Q: What does DFT-PBE give for Hf2TiMoO8 [P2/m]?
A: The theoretical density is 7.284 g/cm^3, the mean NN distance is 2.026 Å, the unit-cell parameter a is 4.756 Å, the cell length b is 3.169 Å, the unit cell dimension c is 9.511 Å and the β (conventional cell) is 90.41 degrees.